Calculated properties

RPBE gives a single Co adatom on Ta(110) with Ir in a quarter of its top layer (remark: not checked against measurements; may be too low, as the atom has already sunk at this saddle; the added element's arrangement is assumed) a barrier for exchange with a surface atom of 0.625 eV.

r2SCAN ΔSCF gives a carbon–carbon defect pair (C_N–C_N) in sinoite (Si2N2O) (charge +2, atom: C with 1 C at 1.42 Å and 3 Si at 1.88 to 1.94 Å, part of the defect) (remark: such values missed their lab check) an initial-state part of the C 1s shift (relative to C on N's site at charge -1) of 5.69 eV.

r2SCAN+rVV10 gives an isolated Ni adatom at a close-packed step edge of W(110) (remark: this method missed its lab check on metal adatoms; the slab's magnetism may be an artefact) an adsorption energy at the step's foot, from the free atom (negative if bound) of -5.185 eV.

collision-limit rate theory on r2SCAN-D4//ωB97X-D3(BJ) gives the exchange reaction TiH2Cl2(g) + AlH3(g) → TiH3Cl(g) + AlH2Cl(g) (remark: not checked against measurements; no saddle was found, and the real rate may be far lower; the pair may be trapped as a complex) a log10 of an upper bound on the rate constant in cm³ molecule⁻¹ s⁻¹ (100 °C, high-pressure limit) of -16.1, a log10 of an upper bound on the rate constant in cm³ molecule⁻¹ s⁻¹ (200 °C, high-pressure limit) of -14.5, a log10 of an upper bound on the rate constant in cm³ molecule⁻¹ s⁻¹ (300 °C, high-pressure limit) of -13.5 and a log10 of an upper bound on the rate constant in cm³ molecule⁻¹ s⁻¹ (400 °C, high-pressure limit) of -12.7.

HSE06 gives a chromium atom occupying a titanium lattice site (Cr_Ti) in rutile TiO2 (charge +1, spin 1/2, about C1 symmetry, nucleus: Cr with 6 O at 1.62 to 2.25 Å, part of the defect and with the most spin) (remark: not checked against measurements) a quadrupole coupling eQVzz/h of ⁵³Cr of -41.0 MHz and a field-gradient asymmetry η of 0.04.

PBEsol gives an individual Ge atom on the (0001) surface of Re (remark: the same calculation in r2SCAN+rVV10 missed its lab check on barriers) a hopping diffusion barrier in the easiest direction of 0.168 eV.

ωB97X-D3(BJ) predicts that the reactant complex (RC) for the ligand-exchange reaction GeCl3CH3 + Al(CH3)3 → GeCl2(CH3)2 + Al(CH3)2Cl in the gas phase (spin singlet) has an entropy at 298 K and 1 bar relative to the separated reactants of -153.6 J/(mol K) and a total Hirshfeld charge on the first reactant's atoms of 0.23 e.

r2SCAN ΔSCF on HSE06 geometries gives an O atom (bonded to 3 Si at 1.72 to 1.84 Å; 4.8 Å from the defect's centre; 5.9 Å into the amorphous SiO2 from the other interface) at an O vacancy (charge +2; 4.6 Å into the amorphous SiO2 from the interface) in a stack of SiO2/4H-SiC(1-100) stack (remark: atoms' shifts narrowly missed their lab check; one small model of the interface; atoms move off their sites; not converged with the cell's size) a core-level O 1s binding-energy shift (relative to the same atom without the defect) of 2.92 eV.

PBEsol on HSE06 geometries gives a gallium–aluminum defect pair (Ga_Zr–Al_Zr) in monoclinic ZrO2 (charge -1, spin 1/2, about C1 symmetry, nucleus: Zr with 7 O at 2.05 to 2.35 Å, 4.89 Å from the atom with the most spin) (remark: this charge is never the stable one) a quadrupole coupling eQVzz/h of ⁹¹Zr of -39.1 MHz and a net spin on the atom (in its Voronoi cell) of 0.001 electrons.

HSE06 on r2SCAN geometries gives an O atom (bonded to 2 Ga and 1 Zn at 1.82 to 2.05 Å) in Ga-Zn-O in the amorphous phase (Ga:Zn at. ratio 1:1) (pristine structure from quench run 3) (remark: such values missed their lab check; a learned potential made the glass) a quadrupole coupling C_Q of ¹⁷O of 3.78 MHz.

r2SCAN predicts that an O atom (bonded to 4 Ga; 3.91 Å from the defect) at an O vacancy holding two H (charge +2; as one H on metal and a hydroxyl; the missing O was bonded to 2 Ga and 1 Zn; nearest metals Ga at 1.9 Å, Ga at 2.2 Å, Zn at 2.6 Å, Ga at 3.0 Å and Ga at 3.6 Å) in amorphous In-Ga-Zn oxide (In:Ga:Zn = 1:4:1) (remark: not checked against measurements; a learned potential made the glass; without the cell's charged background, about 0.2 eV higher per unit of positive charge; with the core hole its sign may differ) has an initial-state O 1s binding-energy shift (relative to its element's mean in the defect-free film) of 1.01 eV and an initial-state O 1s binding-energy shift (relative to the same atom without the defect) of 0.23 eV.

DD-PBE0 on HSE06 geometries predicts that Mg on Al's site next to interstitial Cu in α-Al2O3 (space group R-3c) (charge -1, spin 1/2, about C3 symmetry, nucleus: O with 3 Al at 1.79 to 1.88 Å and 1 Cu at 2.14 Å, 2.38 Å from the atom with the most spin, mean of 3 alike) (remark: this charge is never the stable one) has an isotropic ¹⁷O hyperfine coupling a of -175 MHz, an axial ¹⁷O hyperfine coupling b (A∥ = a + 2b) of -15.6 MHz and a net spin on the atom (in its Voronoi cell) of 0.109 electrons.

BEEF-vdW on rescaled rev-vdW-DF2 geometries gives subsurface O interstitial in Ir(111) (O adlayer at 15.5 at./nm² (9 at./cell), most weakly held atom buried at its energetically preferred site no more than 2.15 Å down, rest of the layer still on the surface) (remark: the same calculation in rev-vdW-DF2 missed its lab check on pure metals; metastable, as a structure with a displaced host atom lies lower; reference state: metastable, as a structure with a displaced host atom lies lower) an energy relative to O on the surface of 1.22 eV.

rev-vdW-DF2 gives the reaction Si2Cl6* → 2 SiCl3* on Co/Si-terminated CoSi(100) precovered with 2.6 Me-amd per nm² (1.56 nm² cell, Me-amd: N,N'-dimethylacetamidinate) (remark: this method missed its lab check on clean surfaces' barriers; the barrier may be too high, as the path starts above the reactants' lowest state; the barrier may be too low, as DFT didn't follow the whole path) an activation barrier from the adsorbed reactant of 1.34 eV and an energy of the transition state relative to the gas-phase reactant of 0.00 eV.

HSE06 gives a cobalt atom occupying a germanium lattice site (Co_Ge) in cristobalite-like GeSe2 (space group I-42d) (remark: this method missed its lab check on levels) an emission width at 300 K (electron capture at charge -1) of 0.28 eV.

ωB97M-V/SMD//B3LYP-D4 with no outer waters gives the [Hf(C2O4)2(OH)(H2O)2]⁻ anion in water (pentagonal bipyramidal, singlet, ligand bound by 4 carboxyl O; ligand, in any protonation state: oxalate) an intrinsic atomic orbital charge on Hf of 1.74 e, a mean intrinsic atomic orbital charge per oxalate ligand of -1.37 e, an intrinsic atomic orbital charge on the hydroxide ligand of -0.41 e, a mean intrinsic atomic orbital charge per water ligand of 0.20 e and an intrinsic atomic orbital charge on the most positive H of 0.445 e.

HSE06-D3(BJ)//r2SCAN+rVV10 predicts that the reaction AlMe2(OiPr) → AlMe(OiPr)* + Me* (dissociative adsorption) on InGaZnO4 (amorphous, bare surface) (1.16 nm² surface cell) (remark: not checked against measurements; one patch of a glass that a learned potential made) has an adsorption energy before reaction (negative if bound) of -3.41 eV, a reaction energy (from the separated reactants to the product) of -3.10 eV and a reaction energy (from the separated reactants to the product, at the best site found) of -4.56 eV.

PBE0-D3(BJ)/SMD//B3LYP-D4 predicts that the HF2⁻-driven aqueous cleavage of the Si-N bond in the Si-rich SiN_x model cluster Si(SiH3)2(NH2)-NHSiH3 (3 additional explicit water molecules, 1 M etchant, associative mechanism) (remark: this method missed its lab check; in ωB97M-V/SMD it lies below a neighboring minimum, so is no barrier from that side) has a Gibbs energy of the first transition state relative to the separated reactants (Si-F forms, 25 °C) of 37.3 kJ/mol and a Gibbs energy of the third transition state relative to the separated reactants (H transfer, 25 °C) of 14.0 kJ/mol.

r2SCAN gives an yttrium atom occupying a titanium lattice site (Y_Ti) in TiSi2 (space group Fddd) (chemical-potential range limited by precipitation of the pure elements or by vacancies forming spontaneously, without other compounds as competing phases) (remark: not checked against measurements) a solution energy (Ti-rich, Y from bulk Y) of 2.32 eV and a solution energy (Si-rich, Y from bulk Y) of 0.73 eV.

r2SCAN+rVV10//rev-vdW-DF2 predicts that HCOOH* + Cl* → HCOO* + HCl* on Mo(321) (7.2 Cl/nm² precoverage) (1.11 nm² surface supercell) (remark: the same calculation in rev-vdW-DF2 missed its lab check on clean surfaces' barriers; the layer rearranges into a higher form than its reference, and a lower one may exist; the barrier may be too high, as the path starts above the reactants' lowest state) has an activation barrier from the separately adsorbed reactants of 2.03 eV.

r2SCAN on r2SCAN+rVV10 geometries gives an Al atom (in C4H10Al; bonded to 2 C, and to Ge of the surface) of reacted AlEt3 (split into C4H10Al (on Ge) and C2H5 (on Ge)) on clean Ge(100)-p(2×2) with buckled dimers (adsorbate coverage of 0.78 per nm²) (remark: other products may be lower) a Bader charge of Al (ground state) of 2.08 e, a Bader charge of Al (with the core hole, counting its charge) of 1.47 e and an adsorbate's gain of Bader electrons with the core hole (which overstates the charge transfer) of 1.03.

rev-vdW-DF2 predicts that the band of the antisymmetric N-H stretch of NH2 bonded to two Ru (2 modes per cell) at the reacting site after the step N2H4 → NH2* + NH2* (N2H4 dissociates at its N-N bond) on clean Ru(0001) (1.0 nm² supercell) (remark: not checked against measurements; the product may have lower forms) has an infrared intensity (per cell, field normal to the surface) of 0.0 km/mol.

PBEsol ΔSCF on r2SCAN+rVV10 geometries gives a surface Ni atom (bonded to 9 Ni, and to O and C of the adsorbate; 0.1 Å above the adsorbate-free surface's top heavy atom; one of 2 alike) beside reacted Mo(CO)6 (split into C5MoO5 (on Ni) and CO (on Ni)) on clean Ni(111) (adsorbate coverage of 1.20 per nm²) (remark: its lab check passed, but had no case like this; other products may be lower; about the mean of a spin-split line) a core-level Ni 2p3/2 binding-energy shift (relative to the substrate's own line) of -0.23 eV.

TASK predicts that V_Ga near the interface of pseudomorphic Al0.5Ga0.5N on GaN(0001) (1.6-Å depth in GaN relative to interface 2, (000-1) (N-polar) GaN face adjoining Al0.5Ga0.5N, bonded to 4 N atoms) (remark: one site in one model; a broken-symmetry spin state; the same calculation in HSE06 missed its lab check) has an effective correlation energy U (charge 0) of 0.78 eV.

collision-limit rate theory on PW6B95-D3(BJ)//ωB97X-D3(BJ) predicts that the protonolysis reaction Pt(NH2)Cl(CO)2(g) + NH3(g) → Pt(NH2)2(CO)2(g) + HCl(g) (remark: the same calculation in ωB97M-V missed its lab check on rates; no saddle was found, and the real rate may be far lower) has a log10 of an upper bound on the rate constant in cm³ molecule⁻¹ s⁻¹ (100 °C, high-pressure limit) of -23.1, a log10 of an upper bound on the rate constant in cm³ molecule⁻¹ s⁻¹ (200 °C, high-pressure limit) of -20.2, a log10 of an upper bound on the rate constant in cm³ molecule⁻¹ s⁻¹ (300 °C, high-pressure limit) of -18.3 and a log10 of an upper bound on the rate constant in cm³ molecule⁻¹ s⁻¹ (400 °C, high-pressure limit) of -17.0.

optB88-vdW//rev-vdW-DF2 gives the reaction 11/2 Al(N(CH3)2)3(g) + Ni(CH2CHCH2)Cp(g) → NiAl3(s) + 5/2 AlCp(g) + 12 CH3NCH2(g) + 9/2 HCN(g) + 16 H2(g) (remark: this method missed its lab check, putting depositions too far uphill) an electronic reaction energy of 30.01 eV, a reaction free energy with each gas at 1 bar (200 °C) of 6.00 eV, a reaction free energy with each gas at 1 bar (300 °C) of 1.95 eV and a reaction free energy with each gas at 1 bar (400 °C) of -2.13 eV.

rev-vdW-DF2 gives AlI3 adsorbed on Cl-precovered (8.6 nm⁻²) Al-terminated Al3Ta(110) (1.4 nm² surface supercell) (remark: the surface itself rearranges; the layer rearranges into a lower form than its reference; the layer has a lower arrangement that the search missed; may include a further rebuilding of the surface) a Al-I bond length within the adsorbate of 2.52 Å.

LDA predicts that Sc/Mo co-substituted HfO2 (monoclinic, P21/c) with cation fractions of 6.25% and 3.12%, respectively (zero pressure, one Hf29Sc2MoO64 SQS) (remark: not checked against measurements) has a shortest edge of the pseudocubic cell of 5.040 Å, a middle edge of the pseudocubic cell of 5.133 Å and a longest edge of the pseudocubic cell of 5.207 Å.

r2SCAN predicts that a freestanding 1.13 nm (100) film of HfN (space group Fm-3m) (number of atomic layers: 5, T: 300 K, transport axis: [001]) (remark: not checked against measurements) has a ballistic conductance per width of 12.9 G₀/nm, a ballistic conductance per cross-sectional area of 0.888 ×10¹⁵ S/m², a ratio to the bulk's ballistic conductance per area of 0.829 and a ratio to the bulk's conductivity (at the same constant relaxation time) of 0.691.

ωB97X-D3(BJ) predicts that gaseous SbH2(OtBu) (name: (tert-butoxo)dihydridoantimony) has a zero-point energy of 3.824 eV.

HSE06 on r2SCAN geometries gives a Zn atom (bonded to 4 O at 1.90 to 2.07 Å) (the lower in coupling of 2 such) in a-In–Ga–Zn–O with cation ratio In:Ga:Zn = 5:1:6 (pristine structure from quench run 5) (remark: such values missed their lab check; a learned potential made the glass) a quadrupole coupling C_Q of ⁶⁷Zn of -18.7 MHz.

r2SCAN ΔSCF on r2SCAN+rVV10 geometries predicts that a surface Zn atom (bonded to 3 O, and to N of the adsorbate; 1.2 Å below the adsorbate-free surface's top heavy atom) beside the adsorbed product of the step O-SnMe(NMe2)2* + H2O → O-SnMe(NMe2)(OH)* + HNMe2 (earlier: SnMe(NMe2)3 binds at O-H and loses NMe2 as HNMe2) on hydroxylated wurtzite ZnO(0001) surface with 5.6 OH per nm² in bridge sites (adsorbate coverage of 0.92 per nm²) (remark: its lab check passed, but had no case like this; the slab has an unscreened polarization field; the product may have lower forms) has a final-state (screening) part of the Zn 2p3/2 shift (relative to the substrate's own line) of -0.03 eV.